DFT results

When the reaction O-H* + PH3 → O-PH2* + H2 on SiOCH model surface of methylated a-SiO<sub>2</sub> (2.8 Si-CH<sub>3</sub>/nm², 1.4 OH/nm²) (in-plane cell area 1.45 nm²) is calculated with ωB97M-V//r2SCAN+rVV10 (remark: not checked against measurements; one patch of a glass that a learned potential made; the slab may have a lower form), the reaction energy to the adsorbed products, relative to the separated reactants is 0.09 eV, the overall energy change of reaction from isolated reactants to isolated products is 0.14 eV and the ΔE<sub>des</sub> (gaseous product) is 0.05 eV.
When the reaction Ru(C2H5)Cp(CO)2* → Ru(C2H4)Cp(CO)2* + H* on Ru(0001) is calculated with rev-vdW-DF2 (remark: this method puts whole depositions too far uphill), the reaction energy with each species adsorbed separately is -1.53 eV.
When the reaction Ru(tmm)(CO)3 → C7H5O3Ru* + H* (by C-H scission; Ru(tmm)(CO)3 = tricarbonyl(trimethylenemethane)ruthenium) at a full inhibitor layer of trimethoxy(propyl)silane (bound by Si(nPr)(OMe)3 → SiC5H13O2* + CH2O* + ½ H2; 2.0 per nm²) on Mo(110) (clean surface) (in-plane cell area 1.54 nm²) is calculated with optB88-vdW//r2SCAN+rVV10 (remark: not checked against measurements), the reaction energy to the adsorbed products, relative to the separated reactants is -0.32 eV.
We ran rev-vdW-DF2 on the reaction RhO(EtCp)* → Rh(EtCp)* + O* on Rh(111) (remark: this method puts whole depositions too far uphill) and found that its reaction energy with each species adsorbed separately is -0.26 eV.